monoclinic HfO2 [P21/c], F on O's site next to a vacancy of O, on the O site with 4 Hf neighbours at a mean 2.20 Å and the O site with 3 Hf neighbours at a mean 2.08 Å, net spin 1 μB at charge +2 and 0 μB at charge +1, in a metastable form at charge +2 / DD-r2SCAN + one-dimensional multiphonon theory with HSE06 coupling (remark: the pair isn't bound at some charges; other routes probably dominate; such values missed their lab check badly, and real capture can be far faster) / direct non-radiative multiphonon capture cross-section for electrons at 300 K, defect initially in charge state +2 3.3e-20 cm²
4H-SiC [P63mc, #186], Hg-for-Si substitution, hexagonal Si site, spin moment 3 μB in charge state +1 and 2 μB in charge state 0 / r2SCAN + one-dimensional multiphonon theory with HSE06 coupling (remark: other routes probably dominate; such values missed their lab check badly, and real capture can be far faster) / hole capture cross section by direct multiphonon emission at 300 K for the defect in charge state 0 7.8e-18 cm²
β-Si3N4 [P63/m, #176], Ti interstitial, N↑ − N↓ equivalent to 2 μB at q = 0 and 1 μB at q = -1, higher-lying local minimum at q = -1 / DD-r2SCAN + one-dimensional multiphonon theory with HSE06 coupling (remark: one charge is never the lowest (negative U); such values missed their lab check badly, and real capture can be far faster) / direct non-radiative multiphonon capture cross-section for electrons at 300 K, defect initially in charge state 0 1.3e-16 cm²